Computed values

- cadmium impurity at the (10-12)[1-210] symmetric tilt boundary in hexagonal close-packed titanium, segregation site: most compressed Ti, boundary area per solute atom = 0.81 nm²: r2SCAN meta-GGA (remark: this method missed its lab check; the host has moments that may be an artifact) energy change on moving the solute from a substitutional site in bulk Ti to the segregation site -0.08 eV